Simulation summary

1. H atom at an interstitial site inside a suspended 1T-ZrSe₂ monolayer: HSE06 hybrid DFT (remark: the same atoms are lower as another defect; a carrier spreads over the cell; such sites, shapes and spins missed their lab check) net spin moment (charge 0) 1 μB, distance from the H atom to its nearest neighbour, Zr (charge 0) 2.07 Å, Bader charge of the H atom (charge 0) -0.49 e
2. interstitial O near the interface of amorphous HfO2 on amorphous InGaZn4O7, 0.1 Å into the amorphous HfO2 from interface 2, bonded to 1 O at charge +2, bonded to 2 Hf + 1 In at charge -2: HSE06 hybrid DFT (remark: one site in one model; the defect moves or rebonds away from this site; its depth differs with its charge) net spin moment (charge state -1) 1 μB, length of the O atom's shortest bond, to Hf (charge state -1) 2.073 Å, intrinsic atomic orbital (IAO) charge of the O atom (charge state -1) -0.81 e, largest Hirshfeld spin of one atom, on O (charge state -1) 0.55 μB